LAK on r²SCAN geometries gives a Zn atom (bonded to 4 O; 3.41 Å from the defect) at interstitial H (charge +1; as a hydroxyl; nearest metals Ga at 2.3 Å, Zn at 2.4 Å, Zn at 2.6 Å, In at 2.8 Å and In at 2.8 Å) in amorphous form of InGaZnO4 (remark: such values missed their lab check; a learned potential made the glass; includes a lasting rearrangement of the glass) a ⁶⁷Zn quadrupole coupling constant (C_Q) of -14.5 MHz.